Calculated properties

DFT-r2SCAN run on ZrRh5As in No. 123 finished: electrons per atom (filled shells, As 4p) = 3.4, band centre from the Fermi level (filled shells, As 4p) = -4.97 eV